Calculated properties

Crystal & Symmetry & Method & Remark & Formation energy referenced to the Cmmm phases of Sr$_3$CaO$_4$ and Sr$_3$CaS$_4$ [meV atom⁻¹] \\
\hline
Sr3CaSO3 & Amm2 & AM05 & doubtful: the cell and its end members may not have kept one structure & 111.7 \\